DFT results

Cu8GaGe2 (Immm, No. 71), cell parameters taken from Ni8GaGe2 by r²SCAN -> density of states within about 0.4 eV of the Fermi energy 0.248 states/eV per atom
Ti2ZrSe5Te (P3m1, No. 156), under biaxial strain of +3% in the (0001) plane by rev-vdW-DF2 -> mean atomic volume 24.5 Å3/atom